compound & symmetry & case & functional & result & experimental value \\
\hline
Y₅CsS₈ & C2/m, No. 12 & (001)-plane biaxial strain: -1.2% & DFT-r2SCAN & unit cell dimension a 20.15 angstrom; b-axis lattice constant 3.952 angstrom; c-axis length 9.801 angstrom; ρ 3.656 g/cc; average nearest-neighbor distance 2.746 angstrom; d_min(Cs–first shell) 3.694 angstrom & - \\
SnGe₅Se₅Te & P2/m, No. 10 & 1 GPa & DFT-r2SCAN & unit cell dimension a 7.001 angstrom; b-axis lattice constant 4.046 angstrom; c-axis length 9.897 angstrom; ρ 5.949 g/cc; average nearest-neighbor distance 2.809 angstrom; d_min(Te–first shell) 2.890 angstrom & - \\
Ir₂FeHf₃ & P4/mmm, No. 123 & (001)-plane biaxial strain: -1.2% & DFT-r2SCAN & unit cell dimension a 3.186 angstrom; c-axis length 9.821 angstrom; ρ 16.26 g/cc; average nearest-neighbor distance 2.759 angstrom; d_min(Hf–first shell) 2.733 angstrom; maximum distance from Hf to its first-shell neighbors 3.363 angstrom & - \\
Cu₂Ni₉Fe & P4/mmm, No. 123 & - & DFT-r2SCAN & unit cell dimension a 3.512 angstrom; c-axis length 10.47 angstrom; ρ 9.141 g/cc; average nearest-neighbor distance 2.471 angstrom; d_min(Fe–first shell) 2.470 angstrom; maximum distance from Fe to its first-shell neighbors 2.483 angstrom & - \\
Ni₈ZrHfAs₄ & Cmmm, No. 65 & (100)-plane biaxial strain: -1% & DFT-r2SCAN & unit cell dimension a 10.01 angstrom; b-axis lattice constant 9.834 angstrom; c-axis length 3.686 angstrom; ρ 9.509 g/cc; average nearest-neighbor distance 2.386 angstrom; d_min(Ni–first shell) 2.304 angstrom & - \\
antiperovskite InSc₃N & - & (111)-plane biaxial strain: +2.4% & DFT-r2SCAN & unit cell dimension a 4.520 angstrom; ρ 4.745 g/cc; average nearest-neighbor distance 2.440 angstrom; d_min(Sc–first shell) 2.260 angstrom; maximum distance from Sc to its first-shell neighbors 2.260 angstrom; (111) out-of-plane strain -1.011 % & unstrained InSc3N (cubic, Pm-3m): a = 4.448 Å \\
GaAl₃Ge₄Se₄ & Pm, No. 6 & - & HSE06+D3 & unit cell dimension a 6.682 angstrom; b-axis lattice constant 3.856 angstrom; c-axis length 11.51 angstrom; ρ 4.319 g/cc; average nearest-neighbor distance 2.432 angstrom & - \\
Cu₂NiCo₃ & P4mm, No. 99 & (001)-plane biaxial strain: -0.5% & DFT-PBEsol & unit cell dimension a 2.446 angstrom; c-axis length 10.69 angstrom; ρ 9.412 g/cc; average nearest-neighbor distance 2.430 angstrom; d_min(Cu–first shell) 2.446 angstrom; maximum distance from Cu to its first-shell neighbors 2.539 angstrom & - \\
CoFe₆ & R-3m, No. 166 & - & DFT-PBEsol & unit cell dimension a 3.955 angstrom; c-axis length 16.97 angstrom; ρ 8.536 g/cc; average nearest-neighbor distance 2.417 angstrom; d_min(Co–first shell) 2.418 angstrom; maximum distance from Co to its first-shell neighbors 2.421 angstrom & - \\
Sc3Ti5N8 & R-3m & -2% uniaxial strain along [1-100] & DFT-r2SCAN & unit cell dimension a 6.031 angstrom; c-axis length 15.11 angstrom; ρ 5.030 g/cc; average nearest-neighbor distance 2.125 angstrom; d_min(Sc–first shell) 2.183 angstrom; maximum distance from Sc to its first-shell neighbors 2.208 angstrom & - \\
GeSc₂S₂Te₂ & Pmm2, No. 25 & 0.5 GPa & DFT-r2SCAN & unit cell dimension a 5.586 angstrom; b-axis lattice constant 5.677 angstrom; c-axis length 11.08 angstrom; ρ 4.555 g/cc; average nearest-neighbor distance 2.578 angstrom; average first-shell bond length around the Sc site 2.786 angstrom & - \\
AuNi₂Pd₉ & P4/mmm, No. 123 & 3 GPa & DFT-PBEsol & unit cell dimension a 3.826 angstrom; c-axis length 11.42 angstrom; ρ 12.64 g/cc; average nearest-neighbor distance 2.665 angstrom; d_min(Pd–first shell) 2.655 angstrom; maximum distance from Pd to its first-shell neighbors 2.782 angstrom & - \\
wurtzite ZnS & P63mc & +3% biaxial strain in the (11-20) plane & DFT-PBEsol & unit cell dimension a 3.846 angstrom; c-axis length 6.392 angstrom; ρ 4.061 g/cc; average nearest-neighbor distance 2.338 angstrom; d_min(Zn–first shell) 2.338 angstrom; maximum distance from Zn to its first-shell neighbors 2.366 angstrom & unstrained ZnS (wurtzite 2H, P63mc): density 4.09 g/cm³ (X-ray density); unstrained ZnS (wurtzite, P63mc): a = 3.82, c = 6.238 Å \\
B₅P₂AsSb₂ & R3m, No. 160 & R3m-ordered, unlike-pair fraction 25% & DFT-HSE06 & unit cell dimension a 3.440 angstrom; c-axis length 42.27 angstrom; ρ 4.997 g/cc; average nearest-neighbor distance 2.031 angstrom & - \\
Pt₂VS₄Te₂ & C2/m, No. 12 & - & r²SCAN+D3(BJ) & unit cell dimension a 18.80 angstrom; b-axis lattice constant 3.551 angstrom; c-axis length 5.822 angstrom; ρ 7.074 g/cc; average nearest-neighbor distance 2.453 angstrom; lattice angle β of the conventional cell 95.21 degrees & - \\
Ca2NCl & R-3m & - & DFT-r2SCAN & unit cell dimension a 3.656 angstrom; c-axis length 19.74 angstrom; ρ 2.826 g/cc; average nearest-neighbor distance 2.569 angstrom & a = 3.666, c = 19.711 Å \\